Within r2SCAN, Mo replacing Zr in PbZrO<sub>3</sub> (lead zirconate) (Pbam) (remark: this charge state isn't settled) is found to have a Q<sub>Bader</sub>(Mo), q = -4 of 1.74 e. Mo replacing Al in ordered In<sub>0.5</sub>Al<sub>0.5</sub>P (P-4m2) was studied in r2SCAN (remark: this charge state isn't settled), where its Q<sub>Bader</sub>(Mo), q = 0 equals 0.96 e.